Task: estimate the r2SCAN result for BaBeGeO4 (No. 14).
Answer: enthalpy of formation -2.62 eV atom⁻¹

Q: What does r²SCAN+rVV10 give for VCrP (No. 62)?
A: The enthalpy of formation is -0.66 eV atom⁻¹.

Task: estimate the r2SCAN result for PdThSe2 (No. 14).
Answer: enthalpy of formation -1.51 eV atom⁻¹

Q: What does r2SCAN give for NiRh3O8 (No. 47)?
A: The enthalpy of formation is -0.90 eV atom⁻¹.

Task: estimate the r2SCAN result for CaAcAlHfO6 (No. 7).
Answer: enthalpy of formation -3.60 eV atom⁻¹

Q: What does BEEF-vdW give for Na4CaPd15 (No. 123)?
A: The enthalpy of formation is -0.15 eV atom⁻¹.

Q: What does r2SCAN give for In2Zr7N8 (No. 187)?
A: The enthalpy of formation is -1.63 eV atom⁻¹.

Task: estimate the r2SCAN result for Nb2VRe (P4/mmm) (no spin).
Answer: enthalpy of formation -0.21 eV atom⁻¹